Calculated properties

1. hexagonal Na3Ba3Sb2Bi [P-62m]: HSE06 mh* (harmonic average over directions) 0.268 mₑ
2. AgGa6Sn [P4/mmm]: HSE06 mean density of states in a window of roughly ±0.4 eV centred on EF 0.348 states/eV per atom
3. tetragonal PH4I [P4/nmm], Si dopant on a P site, 1 out of 8: PBEsol+D3(BJ) (remark: doubtful: the moment doesn't fit the electron count, so bands are partly filled on this k-mesh) net spin magnetization integrated over the cell 0.843 Bohr magnetons, maximum local spin moment 0.088 Bohr magnetons
4. hexagonal Ta4C2SbAs [P-6m2], Si dopant on an As site, 1 out of 4: r2SCAN lattice parameter a 3.342 Å, unit-cell parameter c 12.34 Å, average distance from the dopant site to its 6 nearest neighbors 2.627 Å, relative change in mean atomic volume -0.445 %
5. trigonal CaBiSbO6 [P312]: PBEsol V/N 14.0 Å³ per atom
6. cubic ZrPtNi4 [F-43m]: PBEsol mean density of states in a window of roughly ±0.4 eV centred on EF 1.154 states/eV per atom, modulus of rigidity (Hill average) 107.0 GPa, VRH-averaged elastic modulus E 277.3 GPa, elastic stiffness constant C11 358.5 GPa, elastic stiffness constant C12 160.6 GPa, elastic stiffness constant C44 112.7 GPa
7. (010) orthorhombic ordered In0.5Al0.5S surface [Ima2], 4.5 Å thick: mBEEF EA 3.39 eV
8. (010) monoclinic Ba4Sr3Ca2 surface [C2/m], 6.7 Å thick: r2SCAN+SOC (remark: doubtful: it includes the strain energy of another functional's geometry) surface energy 0.36 J/m²
9. Ni2AuInSb [P3m1], neutral Ni interstitial, 45-atom cell: r2SCAN maximum displacement of a host atom from its unrelaxed position 0.124 Å
10. (100) orthorhombic MoCoP surface [Pnma], 8.6 Å thick: PBEsol mean density of states in a window of roughly ±0.2 eV centred on EF 0.935 states/eV per atom
11. orthorhombic Mg3Zn4O7 [Imm2], N dopant on an O site (site 4 of 4), 1 out of 14: r2SCAN net spin magnetization integrated over the cell 1 Bohr magnetons, maximum local spin moment 0.645 Bohr magnetons
12. trigonal V3WAl2C2 [P3m1], neutral antisite W on the Al sublattice (next to 6 Al and 6 V), 32-atom host supercell, chemical potentials taken from the elemental phases: r2SCAN+SOC (remark: doubtful: it includes the strain energy of another functional's geometry) defect formation energy 1.53 eV
13. (100) orthorhombic ordered In0.5Ga0.5P0.5Sb0.5 surface [Pmm2], 10.5 Å thick: SOGGA E_vac − E_VBM 4.37 eV
14. tetragonal Mg3WPt12 [P4/mmm]: r2SCAN lattice parameter a 3.937 Å, unit-cell parameter c 15.68 Å
15. (010) rhombohedral ordered Cd0.2Hg0.4Zn0.4Te surface [R3m], 8.9 Å thick: HSE06 E_vac − E_VBM 5.60 eV
16. orthorhombic Sr7Pd2Ag2 [Imm2], neutral vacant Ag site (8-fold site), supercell of 33 atoms: r2SCAN+SOC mean density of states in a window of roughly ±0.4 eV centred on EF 0.600 states/eV per atom